DFT results

According to DFT (PBE), the (10-11) surface of Co6MoSi6 (P6/mmm) (11.0 Å film) has a workfunction of 4.95 eV. At the DFT (PBEsol) level, AlB₂ (11-20) (P6/mmm) (4.5 Å film) shows a workfunction of 5.03 eV.